- orthorhombic WMoRu2 (#65), keeping the WMoPt2 lattice: r²SCAN mean distance to the nearest neighbour 2.712 Å, mean distance from the Ru site to its 12 nearest neighbours 2.784 Å
- tetragonal YIn2GaN4 (#111), keeping the YScIn2N4 lattice: r²SCAN mean distance to the nearest neighbour 2.107 Å, mean distance from the Ga site to its 4 nearest neighbours 2.031 Å
- tetragonal LaInC (#129), keeping the LaInO lattice: r²SCAN mean distance to the nearest neighbour 2.672 Å, mean distance from the C site to its 4 nearest neighbours 2.436 Å
- monoclinic In3Ga2P4Sb (#8), shear strain of +0.75% between the [100] and [010] directions: HSE mean distance to the nearest neighbour 2.452 Å, shortest distance from Sb to its first shell of neighbours 2.612 Å, longest distance from Sb to its first shell of neighbours 2.800 Å
- tetragonal CuGa3P2S2 (#115), keeping the CuIn3P2S2 lattice: r²SCAN mean distance to the nearest neighbour 2.477 Å, mean distance from the Ga site to its 4 nearest neighbours 2.480 Å
- trigonal Nb2Ta2CN3 (#156), keeping the Nb2Mo2CN3 lattice: r²SCAN mean distance to the nearest neighbour 2.195 Å, mean distance from the Ta site to its 6 nearest neighbours 2.190 Å
- orthorhombic calcium indate (CaIn2O4) (#63), under biaxial strain of +1.5% in the (100) plane, other dimensions fixed: HSE mean distance to the nearest neighbour 2.188 Å, shortest distance from Ca to its first shell of neighbours 2.307 Å, longest distance from Ca to its first shell of neighbours 2.517 Å
- CdI2-type hafnium disulfide, uniaxially strained by +1.5% along [11-20], zero transverse strain: r²SCAN+D3(BJ) mean distance to the nearest neighbour 2.533 Å, shortest distance from S to its first shell of neighbours 2.533 Å, longest distance from S to its first shell of neighbours 2.545 Å
- orthorhombic Al3P2As (#44), under biaxial strain of +1.5% in the (100) plane, other dimensions fixed: GGA-PBEsol mean distance to the nearest neighbour 2.407 Å, shortest distance from P to its first shell of neighbours 2.397 Å, longest distance from P to its first shell of neighbours 2.400 Å
- rhombohedral GaAlN2 (#160), under biaxial strain of +3.6% in the (0001) plane, other dimensions fixed: GGA-PBEsol mean distance to the nearest neighbour 1.943 Å, shortest distance from Ga to its first shell of neighbours 1.968 Å, longest distance from Ga to its first shell of neighbours 1.988 Å
- Sr4Pt (P2/m), on the lattice of Ba4Pt: GGA-PBEsol mean distance to the nearest neighbour 2.980 Å, mean distance from the Sr site to its first shell of neighbours 2.997 Å
- monoclinic Mo3Cu (#10), keeping the Mo3Ag lattice: r²SCAN mean distance to the nearest neighbour 2.657 Å, mean distance from the Cu site to its 14 nearest neighbours 2.928 Å